Simulation summary

At the PBEsol+U+SOC level, DyCd2 (space group P6/mmm, #191) shows a net magnetic moment μ of 1.77 μB per atom.
At the optPBE-vdW level, the (10-10) face of RbNiBr3 (space group P63/mmc, #194) (d_slab = 12.5 Å) (remark: not the ground state) shows a net magnetic moment μ of 0.40 μB per atom.
According to GGA-PBEsol, VWO5 (space group P4/n) has a net magnetic moment μ of 0.14 μB per atom.
According to rev-vdW-DF2, a two-dimensional (2D) nanosheet of FeMoO4Cl (space group P4/nmm, #129) (1 monolayer) (remark: not the ground state) has a net magnetic moment μ of 0.71 μB per atom.